Computed values

PBEsol ΔSCF on r2SCAN+rVV10 geometries predicts that a surface Al atom (bonded to 3 O, and to N of the adsorbate; 0.2 Å below the adsorbate-free surface's top heavy atom) beside intact adsorbed NH3 on bare amorphous Al2O3 (coverage 0.90 per nm²) (remark: one small patch, and a learned potential made the glass; its calibration, in a metal, may not carry over) has a BE(Al 2p3/2) relative to E_vac of the surface prior to adsorption (single-line experimental calibration) of 79.23 eV.
HSE06 ΔSCF on r2SCAN+rVV10 geometries gives a surface Al atom (bonded to 3 N and F; 1.8 Å below the adsorbate-free surface's top heavy atom) beside intact adsorbed TiCl4 on AlN(0001), with three F for every four top Al atoms (coverage 1.00 per nm²) (remark: its lab check passed, but had no case like this; the slab has an unscreened polarization field; the slab's own field lowers the top's lines by roughly 0.55 eV against the substrate's; its calibration, in a metal, may not carry over; a bond of the surface opens) a BE(Al 2p3/2) relative to E_vac of the surface prior to adsorption (single-line experimental calibration) of 80.97 eV.
PBEsol ΔSCF on r2SCAN+rVV10 geometries gives an Al atom (bonded to 3 Cl, and to N of the surface) of intact adsorbed AlCl3 on amorphous Si3N4 (F: 4.3 nm⁻², NH: 4.3 nm⁻²) (θ = 0.86 nm⁻²) (remark: its lab check passed, but had no case like this; one small patch, and a learned potential made the glass; the surface is metastable, as it has a lower form; its calibration, in a metal, may not carry over) a BE(Al 2p3/2) relative to E_vac of the surface prior to adsorption (single-line experimental calibration) of 79.36 eV.
PBEsol ΔSCF on r2SCAN+rVV10 geometries gives an Al atom (bonded to 3 O of the surface) of the adsorbed product of the step O-H* + (O)2AlMe* → (O)3Al* + CH4 (earlier: AlMe3 monomer binds at O-H and loses Me as CH4, then the grafted group loses Me as CH4 to another O-H) on a-SiO2 with OH coverage of 4.1 nm⁻² (θ = 0.69 nm⁻²) (remark: its lab check passed, but had no case like this; one small patch, and a learned potential made the glass; the surface is metastable, as it has a lower form; its calibration, in a metal, may not carry over; the product may have lower forms) a BE(Al 2p3/2) relative to E_vac of the surface prior to adsorption (single-line experimental calibration) of 81.49 eV.
PBEsol ΔSCF on r2SCAN+rVV10 geometries gives a surface Al atom (bonded to 9 Al, and to B of the adsorbate; level with the adsorbate-free surface's top heavy atom; one of 2 alike) beside the adsorbed product of the step BCl3 → BCl2* + Cl* on bare Al(111) (coverage 0.91 per nm²) (remark: its lab check passed, but had no case like this; the product may have lower forms) a BE(Al 2p3/2) relative to the Fermi edge with single-line experimental calibration of 72.48 eV and an Al 2p3/2 CLS relative to the substrate component of -0.16 eV.